Calculated properties

## orthorhombic Cs2MgPbAsP (space group Pmm2, #25)
PET-MAD-S 1.6 (machine-learned potential) results
energy of mixing from Cs2MgPbP2 and Cs2MgPbAs2 in the P-4m2 structure: -3.545 meV/atom